Simulation summary

compound  system  theory  remark  segregation energy E_seg, referenced to the lowest-energy site in bulk Rh (negative means segregation is favorable) [eV]
fcc Rh bicrystal with an asymmetric 52.2° Σ75 boundary (3 4̄ 0)∥(2 1̄1 10) and interstitial C at the boundary  MLFF-screened site, rank 128 out of 141 counting from the most stable, areal solute concentration 0.92 atoms/nm²  r²SCAN  not checked against measurements  0.73